Simulation summary

Within SCAN, MoWS$_{4}$ (P-6m2, hexagonal) (remark: doubtful: it includes the strain energy of another functional's geometry) is found to have an E$_{f}$ of -0.90 eV atom⁻¹.

Within SCAN, MoWTa (I4mm, tetragonal) (remark: doubtful: it includes the strain energy of another functional's geometry) is found to have an E$_{f}$ of -0.16 eV atom⁻¹.

KFeAsO4 (P212121) was studied in PBE+U, where its E$_{f}$ equals -1.89 eV atom⁻¹.

Ge$_{2}$Sb$_{2}$Se$_{2}$Te$_{3}$ (Cm, monoclinic) was studied in MACE-MPA-0 (machine-learned potential), where its E$_{f}$ equals -0.13 eV atom⁻¹.

Ba2TiNbO6 (P4/mmm) was studied in r2SCAN (remark: doubtful: it includes the strain energy of another functional's geometry), where its E$_{f}$ equals -3.23 eV atom⁻¹.

Within r2SCAN+rVV10, Ga$_{3}$InSe$_{3}$S (P3m1, trigonal) is found to have an E$_{f}$ of -0.68 eV atom⁻¹.

Y3TlZnP4 (P-43m) was studied in SevenNet-0 (machine-learned potential), where its E$_{f}$ equals -0.76 eV atom⁻¹.

RuGe (P6$_{3}$/mmc, hexagonal) (input structure: wurtzite (B4)) was studied in PBE, where its E$_{f}$ equals 0.25 eV atom⁻¹.

Ru3CoNi4 (P2/m) was studied in PBEsol, where its E$_{f}$ equals 0.15 eV atom⁻¹.

Within PBEsol, LaCaNaI$_{6}$ (P312, trigonal) is found to have an E$_{f}$ of -1.67 eV atom⁻¹.

Tl$_{8}$V$_{4}$Y (I4/mmm, tetragonal) was studied in PBE, where its E$_{f}$ equals 0.34 eV atom⁻¹.

BiRbTe$_{2}$ (P6$_{3}$/mmc, hexagonal) was studied in PBE (remark: doubtful: it includes the strain energy of another functional's geometry), where its E$_{f}$ equals -0.60 eV atom⁻¹.

Within PBE+D3(BJ), AuO$_{2}$ (gold dioxide) (Fm-3m, cubic) (remark: doubtful) is found to have an E$_{f}$ of 0.49 eV atom⁻¹.

ZnSnO$_{3}$ (zinc metastannate) (R3c, rhombohedral) was studied in PBE, where its E$_{f}$ equals -1.52 eV atom⁻¹.

CoPd (P4/mmm) was studied in PET-OMat-S (machine-learned potential), where its E$_{f}$ equals 0.07 eV atom⁻¹.

Sn2Ti2S7Se (P3m1) was studied in PBE+D3(BJ), where its E$_{f}$ equals -0.90 eV atom⁻¹.

wurtzite zinc(II) selenide was studied in PBEsol, where its E$_{f}$ equals -0.66 eV atom⁻¹. As measured, ZnSe (F-43m) has a formation enthalpy of -163.2 kJ/mol (298 K).

Within vdW-DF2, BiSn$_{3}$Ni$_{3}$ (Cm, monoclinic) is found to have an E$_{f}$ of 0.09 eV atom⁻¹.

Cr$_{2}$PCl (P4mm, tetragonal) was studied in r2SCAN (remark: doubtful: it includes the strain energy of another functional's geometry), where its E$_{f}$ equals -0.06 eV atom⁻¹.

Within LDA, HfZrO$_{4}$ (Pnc2, orthorhombic) (remark: doubtful: it includes the strain energy of another functional's geometry) is found to have an E$_{f}$ of -3.89 eV atom⁻¹.

ZrHf (P-3m1, trigonal) was studied in r2SCAN (remark: doubtful: it includes the strain energy of another functional's geometry), where its E$_{f}$ equals 0.01 eV atom⁻¹.

Within PBE+U, Fe$_{3}$ScCa$_{2}$O$_{8}$ (P4/mmm, tetragonal) is found to have an E$_{f}$ of -2.51 eV atom⁻¹.

Co3NiSi8 (Pmmm) was studied in PET-OMat-S (machine-learned potential), where its E$_{f}$ equals -0.44 eV atom⁻¹.

TiN (titanium mononitride) (P6$_{3}$/mmc, hexagonal) was studied in vdW-DF-cx (remark: doubtful: it includes the strain energy of another functional's geometry), where its E$_{f}$ equals -1.91 eV atom⁻¹. As measured, TiN (cubic, Fm-3m) has a formation enthalpy of -338 kJ/mol (298 K).